Computed values

the aqueous oxidation of the Ge-H bond of Ge(OH)3-H by H2O2, 3 further explicit waters, etchant at 1 mol/L, multistep oxidation; ωB97M-V/SMD//B3LYP-D4 (remark: this method missed its lab check; probably too high, as this functional overestimates saddles with a long O-O bond); G(TS2) − G(separated reactants) at 25 °C (TS2: H–O formation, Ge–H and O–O cleavage) 139.9 kJ mol⁻¹